First-principles data

With Boltzmann equation in r2SCAN+U, we obtain for GaVO4 (Cmcm) (temperature: 300) a κl,avg (300 K, phonon BTE, r2SCAN+U) of 12.66 W/mK, a lowest directional κL at room temperature (r2SCAN+U, phonon BTE) of 11.03 W/mK, a κ_lat anisotropy ratio (max/min) at room temperature from BTE calculations using r2SCAN with a Hubbard U correction of 1.37, a r2SCAN+U average phonon linewidth-to-frequency ratio at room temperature of 1.6 % and a proportion of κ_lat carried by intermode tunnelling at room temperature calculated with r2SCAN+U of 2.75 %.
With Boltzmann equation in r2SCAN+U, we obtain for CuO5Ti2 (C2/c) (temperature: 300, grain: 1) (remark: without scattering by spins) a κl,avg (300 K, phonon BTE, r2SCAN+U) of 5.44 W/mK, a lowest directional κL at room temperature (r2SCAN+U, phonon BTE) of 4.76 W/mK, a κ_lat anisotropy ratio (max/min) at room temperature from BTE calculations using r2SCAN with a Hubbard U correction of 1.41 and an orientationally averaged lattice thermal conductivity κ_lat including grain-boundary scattering (d = 1 nm, T = 300 K, r²SCAN+U, BTE) of 1.69 W/mK.
Calculations on K2NiO2 (I4/mmm) (temperature: 300, grain: 1) with Boltzmann equation in r2SCAN+U (remark: without scattering by spins) yield a κl,avg (300 K, phonon BTE, r2SCAN+U) of 3.78 W/mK, a lowest directional κL at room temperature (r2SCAN+U, phonon BTE) of 3.27 W/mK, a κ_lat anisotropy ratio (max/min) at room temperature from BTE calculations using r2SCAN with a Hubbard U correction of 1.47 and an orientationally averaged lattice thermal conductivity κ_lat including grain-boundary scattering (d = 1 nm, T = 300 K, r²SCAN+U, BTE) of 0.662 W/mK.
With Boltzmann equation in r2SCAN+U, we obtain for AsCoO6Pt (P312) (temperature: 300) a κl,avg (300 K, phonon BTE, r2SCAN+U) of 26.07 W/mK, a lattice thermal conductivity along the least conductive direction at room temperature (r2SCAN+U) of 26.07 W/mK, a κ_lat anisotropy (most conductive over least conductive direction) at room temperature calculated with r2SCAN+U of 1, a r2SCAN+U average phonon linewidth-to-frequency ratio at room temperature of 0.9 % and a relative contribution of phonon coherences to the lattice thermal conductivity at room temperature (BTE, r2SCAN+U) of 0.84 %.
Calculations on double perovskite Ba2MoNiO6 (Fm-3m) (temperature: 300) with Boltzmann equation in r2SCAN+U (remark: without scattering by spins) yield a κl,avg (300 K, phonon BTE, r2SCAN+U) of 6.61 W/mK, a lowest directional κL at room temperature (r2SCAN+U, phonon BTE) of 6.61 W/mK and a κ_lat anisotropy ratio (max/min) at room temperature from BTE calculations using r2SCAN with a Hubbard U correction of 1.00.
With Boltzmann equation in r2SCAN+U, we obtain for CuNiV4O12 (P-1) (temperature: 300) (remark: without scattering by spins) a κl,avg (300 K, phonon BTE, r2SCAN+U) of 4.03 W/mK, a lattice thermal conductivity along the least conductive direction at room temperature (r2SCAN+U) of 2.18 W/mK and a κ_lat anisotropy (most conductive over least conductive direction) at room temperature calculated with r2SCAN+U of 2.53.
With Boltzmann equation in r2SCAN+U, we obtain for NiO5Ti2 (Cmcm) (temperature: 300, grain: 4) (remark: without scattering by spins) a κl,avg (300 K, phonon BTE, r2SCAN+U) of 8.89 W/mK, a lowest directional κL at room temperature (r2SCAN+U, phonon BTE) of 8.67 W/mK, a κ_lat anisotropy ratio (max/min) at room temperature from BTE calculations using r2SCAN with a Hubbard U correction of 1.07 and an orientationally averaged lattice thermal conductivity κ_lat including grain-boundary scattering (d = 4 nm, T = 300 K, r²SCAN+U, BTE) of 2.26 W/mK.
Calculations on Mg3NiO4 (I4/mmm) (temperature: 300, grain: 20) with Boltzmann equation in r2SCAN+U (remark: without scattering by spins) yield a κl,avg (300 K, phonon BTE, r2SCAN+U) of 37.12 W/mK, a lowest directional κL at room temperature (r2SCAN+U, phonon BTE) of 35.14 W/mK, a κ_lat anisotropy ratio (max/min) at room temperature from BTE calculations using r2SCAN with a Hubbard U correction of 1.08 and an average κ_lat (r2SCAN+U, 300 K, grain size 20 nm) of 9.16 W/mK.
Calculations on CuGaO6Te (P4_2nm) (temperature: 300) with Boltzmann equation in r2SCAN+U (remark: without scattering by spins) yield a κl,avg (300 K, phonon BTE, r2SCAN+U) of 23.69 W/mK, a lattice thermal conductivity along the least conductive direction at room temperature (r2SCAN+U) of 21.47 W/mK and a κ_lat anisotropy (most conductive over least conductive direction) at room temperature calculated with r2SCAN+U of 1.31.
Calculations on double perovskite La2MgMnO6 (temperature: 300, grain: 20) with Boltzmann equation in r2SCAN+U (remark: without scattering by spins) yield a κl,avg (300 K, phonon BTE, r2SCAN+U) of 3.81 W/mK, a lowest directional κL at room temperature (r2SCAN+U, phonon BTE) of 3.15 W/mK, a κ_lat anisotropy ratio (max/min) at room temperature from BTE calculations using r2SCAN with a Hubbard U correction of 1.36 and an average κ_lat (r2SCAN+U, 300 K, grain size 20 nm) of 2.09 W/mK.
Calculations on LaMoO3 (Pnma) (temperature: 300, grain: 50) with Boltzmann equation in r2SCAN+U (remark: without scattering by spins) yield a κl,avg (300 K, phonon BTE, r2SCAN+U) of 5.22 W/mK, a lowest directional κL at room temperature (r2SCAN+U, phonon BTE) of 5.01 W/mK, a κ_lat anisotropy ratio (max/min) at room temperature from BTE calculations using r2SCAN with a Hubbard U correction of 1.06 and an average κ_lat (r2SCAN+U, 300 K, grain size 50 nm) of 3.0 W/mK.
With Boltzmann equation in r2SCAN+U, we obtain for O'3-NaNiO2 (C2/m) (temperature: 300, grain: 1) (remark: without scattering by spins) a κl,avg (300 K, phonon BTE, r2SCAN+U) of 17.29 W/mK, a lowest directional κL at room temperature (r2SCAN+U, phonon BTE) of 8.35 W/mK, a κ_lat anisotropy ratio (max/min) at room temperature from BTE calculations using r2SCAN with a Hubbard U correction of 3.62 and an orientationally averaged lattice thermal conductivity κ_lat including grain-boundary scattering (d = 1 nm, T = 300 K, r²SCAN+U, BTE) of 1.68 W/mK.
Calculations on Mg2O3V (Immm) (temperature: 300) with Boltzmann equation in r2SCAN+U (remark: without scattering by spins) yield a κl,avg (300 K, phonon BTE, r2SCAN+U) of 34.35 W/mK, a lowest directional κL at room temperature (r2SCAN+U, phonon BTE) of 30.76 W/mK and a κ_lat anisotropy ratio (max/min) at room temperature from BTE calculations using r2SCAN with a Hubbard U correction of 1.26.